GGA-PBEsol run on VCo₂NiSi₅ (vanadium cobalt nickel silicide) in Imm2, (100) face, 7.5 Å film finished: surface energy = 2.07 J/m²
r²SCAN run on Mg-Y-Sc compound MgYSc in P4/nmm, (100) face, 8.4 Å film finished: surface energy = 1.15 J/m²
r²SCAN run on InGa₂As₂Sb(100) slab in I-4m2, 8.4 Å film finished: surface energy = 0.58 J/m²
GGA-PBEsol run on barium aluminum sulfide(100) slab in P4/nbm, 3.8 Å film finished: surface energy = 0.28 J/m²
GGA-PBEsol run on Hf2Ni4ZnIn in P-3m1, (10-10) surface, 3.6 Å film finished: surface energy = 2.52 J/m²
HSEsol+SOC run on BiSO in I4/mmm, (100) surface, 7.8 Å film (remark: doubtful: it includes the strain energy of another functional's geometry) finished: surface energy = 0.43 J/m²
GGA-PBEsol run on TaPt2Ni in Pmmn, (100) surface, 11.0 Å film finished: surface energy = 2.32 J/m²
HSE run on PtAg3 in Pm-3m, (311) surface, 3.6 Å film (remark: doubtful: it includes the strain energy of another functional's geometry) finished: surface energy = 1.15 J/m²
r²SCAN run on Mg-Au-In compound Mg₄Au₂In in R-3m, (10-11) face, 7.9 Å film finished: surface energy = 0.81 J/m²
r2SCAN+SOC run on BaAg2AlSe4 in I222, (001) surface, 12.0 Å film (remark: doubtful: it includes the strain energy of another functional's geometry) finished: surface energy = 0.35 J/m²
HSE run on In2AlAs3 in P-3m1, (10-10) surface, 13.6 Å film (remark: doubtful: it includes the strain energy of another functional's geometry) finished: surface energy = 0.41 J/m²
SG4 run on orthorhombic UB₂C(001) slab, 12.2 Å film (remark: doubtful: it includes the strain energy of another functional's geometry) finished: surface energy = 3.56 J/m²
rev-vdW-DF2 run on Ca₄N₂BrI(11-20) slab in R-3m, 9.3 Å film (remark: doubtful: it includes the strain energy of another functional's geometry) finished: surface energy = 0.89 J/m²
r²SCAN run on SrRuOsO₆ (strontium ruthenium osmium oxide) in P312, (11-20) face, 10.5 Å film (remark: doubtful: it includes the strain energy of another functional's geometry) finished: surface energy = 0.83 J/m²
HSE run on Ta₃In₂Se₆ (tantalum indium selenide) in R32, (10-11) face, 5.0 Å film (remark: doubtful: it includes the strain energy of another functional's geometry) finished: surface energy = 0.74 J/m²
HSE run on Ru-Ni compound Ru₅Ni₃ in P-6m2, (11-20) face, 6.6 Å film (remark: doubtful: it includes the strain energy of another functional's geometry) finished: surface energy = 3.08 J/m²
LDA run on MgBeSe₂ (magnesium beryllium selenide) in I-42d, (110) face, 4.0 Å film (remark: doubtful: it includes the strain energy of another functional's geometry) finished: surface energy = 0.50 J/m²
GGA-PBEsol run on Cu₂Si (copper silicide) in P-62m, (10-10) face, 15.9 Å film finished: surface energy = 1.30 J/m²
HSE run on WMo2Si6 in Fmmm, (001) surface, 6.8 Å film (remark: doubtful: it includes the strain energy of another functional's geometry) finished: surface energy = 2.49 J/m²
HSE12s run on Ca-La-Cu-Ga compound CaLaCuGa in F-43m, (110) face, 12.8 Å film (remark: doubtful: it includes the strain energy of another functional's geometry) finished: surface energy = 0.82 J/m²
r2SCAN+D3(BJ)-ATM run on SrAu₂AgGe (strontium gold silver germanide) in Imm2, (010) face, 9.0 Å film finished: surface energy = 0.95 J/m²
vdW-DF-cx run on Pd-Au-Sn compound Pd₂AuSn₄ in C2/m, (110) face, 7.5 Å film (remark: doubtful: it includes the strain energy of another functional's geometry) finished: surface energy = 0.89 J/m²
r²SCAN run on Ca₃Pd₂In₃Ge (calcium palladium indium germanide) in P-62m, (10-10) face, 19.7 Å film finished: surface energy = 0.88 J/m²
HSE run on hexagonal vanadium disilicide(11-20) slab, 5.3 Å film (remark: doubtful: it includes the strain energy of another functional's geometry) finished: surface energy = 2.40 J/m²